Simulation summary

## HCOOH* dissociation into HCO* and OH* on Mo(321) with 3.6 preadsorbed N(CH3)2 per nm², 1.11 nm² cell
RPBE//rev-vdW-DF2 results
remark: only an estimate, as no saddle converged
activation energy (Ea) relative to the adsorbed reactant state: 0.14 eV
reverse reaction barrier with respect to separately adsorbed products: 1.75 eV
transition-state destabilisation relative to the clean surface, both energies referenced to the gas (positive = less stable): 0.57 eV

## gas-phase formation of RuH3(O)F and AlH2F from RuH2(O)F2 and AlH3 via ligand exchange
PW6B95-D3(BJ)//ωB97X-D3(BJ) results
remark: not checked against measurements; a species has a lower, rearranged form
enthalpy of reaction at 298 K: -216.9 kJ/mol

## rutile-structured TiO2 with 1 aluminum substituted for titanium and 1 interstitially incorporated hydrogen per 8 formula units, lowest arrangement found, (101) film clamped to the lattice of SnO2, space group P1
PBEsol results
remark: not checked against measurements; for one orientation of the dopants; the film keeps a shear from its dopants' order
imposed in-plane lattice strain via the basal cell edge (+ = tensile): 3.97 %
in-plane lattice-mismatch strain via c (negative if compressive): 9.43 %

## InGaZnO4 (amorphous, surface OH: 6.9 nm⁻²), band of the umbrella of CH3 bonded to C (3 modes per cell) at the reacting site before the step O-H* + O-SiH2(NHtBu)* → (O)2SiH2* + tBuNH2 (earlier: SiH2(NHtBu)2 binds at O-H and loses NHtBu as tBuNH2), 1.2 nm² cell
r²SCAN+rVV10 results
remark: such values missed their lab check in r2SCAN+rVV10; one small patch, and a learned potential made the glass
intensity-weighted ⟨ν̃_harm⟩: 1389 cm⁻¹
harmonic wavenumber with deuterium substituted for hydrogen: 1078 cm⁻¹

## gaseous AsMe2, name: dimethylarsenic
binary-encounter-Bethe (BEB) theory on G0W0 levels//ωB97X-D3(BJ) results
remark: not checked against measurements
total electron ionization cross section at 10 eV: 0.364 Å²
total electron ionization cross section at 12 eV: 1.09 Å²
total electron ionization cross section at 15 eV: 2.37 Å²
total electron ionization cross section at 20 eV: 4.99 Å²
total electron ionization cross section at 30 eV: 8.42 Å²
total electron ionization cross section at 50 eV: 10.7 Å²

## amorphous Ga-Zn mixed oxide with a molar Ga-to-Zn ratio of 1:2, O atom (bonded to 1 Ga and 3 Zn; to 1 Ga and 2 Zn without the defect; 3.42 Å from the defect) at an O vacancy (charge +2; the missing O was bonded to 1 Ga and 2 Zn; nearest metals Zn at 1.7 Å, Ga at 2.6 Å, Zn at 3.1 Å, Zn at 3.2 Å and Ga at 3.3 Å)
LAK on r²SCAN geometries results
remark: such values missed their lab check; a learned potential made the glass; the sign means little, as η is near 1
C_Q(¹⁷O): -3.27 MHz

## unsupported 8-cation-layer Hf0.5Zr0.5O2 (210) slab cleaved from the antipolar Pbca phase, indexed on a 10.0 × 5.2 × 5.1 Å cell, Hf and Zr in alternate planes, with 3 H2O taken up on each face per 73 Å² cell
r²SCAN+rVV10 results
remark: not checked against measurements; sensitive to the arrangement of H
mean M–(μ_3-O) bond distance on the face with the higher vacuum energy level: 2.10 Å
average Bader charge of 3-fold cation-coordinated oxygen at the higher-vacuum-level surface: -1.31 e
average bond length of OH bonded to 1 cation on the surface with the higher vacuum level: 1.98 Å
average OH Bader charge on the termination with the higher vacuum level (species bound to 1 cation): -0.67 e
mean bond distance of OH bridging 2 cations on the side with the higher vacuum level: 2.17 Å
mean QTAIM charge of OH bonded to 2 cations at the surface with the higher vacuum energy level: -0.69 e

## (2×1)-reconstructed Ge(100) surface with each dimer atom capped by a single H, etch step (*Ge)2GeBr2 + HBr(g) → (*Ge)GeBr3 + *GeH (HBr breaking the Ge-Ge back bond; once the site has reacted with 1 HBr), 1.28 nm² cell
rev-vdW-DF2//r²SCAN+rVV10 results
remark: not checked against measurements
initial-state adsorption energy Ead (negative for binding): -0.24 eV
reaction energy from separated reactants to product: -0.28 eV

## the reaction Al(N(CH3)2)2(Cp)* → Al(N(CH3)2)(Cp)* + N(CH3)2* on Al/Cu-terminated θ-CuAl2(101)
r²SCAN+rVV10//rev-vdW-DF2 results
remark: this method puts whole depositions too far uphill; the surface itself rearranges
energy of reaction with all species adsorbed separately: -0.42 eV

## reaction of Ta(OH)3I2 with H2O to form Ta(OH)4I and HI in the gas phase
ωB97X-D3(BJ) results
distance between the Ta and I atoms of the reacting bond in the first reactant: 2.64 Å
Mayer's bond order for the reacting tantalum-iodine bond in the first-listed reactant: 1.11
atomic charge of Ta in the first reactant from Hirshfeld population analysis: 0.68 e
length of the hydrogen–oxygen bond that reacts in the second reactant: 0.96 Å
MBO(H–O) for the reacting bond in the second reactant: 1.00

## (101) surface of α-cristobalite SiO2 with a single-silanol density of 4.9 nm⁻², C atom (bonded to 3 H and C; 2.6 Å above the adsorbate-free surface's top heavy atom) of intact adsorbed AlEt2Cl, coverage 0.61 per nm²
PBEsol ΔSCF on r²SCAN+rVV10 geometries results
remark: its lab check passed, but had no case like this
C 1s core ionization energy (relative to the vacuum level of the surface with no adsorbate, calibrated using one experimental peak): 289.57 eV

## amorphous In-Zn mixed oxide with a molar In-to-Zn ratio of 1:2, In atom (neighbours O at 2.14, 2.16, 2.20, 2.23 and 2.25 Å; H at 1.90 Å; nearest metal Zn at 3.00 Å; 1.9 Å from the defect) at an O vacancy holding one H (charge +1; as H on metal; the missing O was bonded to 2 In and 2 Zn; nearest metals Zn at 1.9 Å, In at 2.0 Å, Zn at 2.3 Å, In at 2.4 Å and Zn at 3.3 Å)
r²SCAN results
remark: not checked against measurements; a learned potential made the glass; without the cell's charged background, about 0.2 eV higher per unit of positive charge; with the core hole its sign may differ
ΔEB(In 1s, initial state) with respect to the pristine-film In average: -0.19 eV
initial-state indium 1s core-electron binding energy minus that of the same atom without the defect: 0.14 eV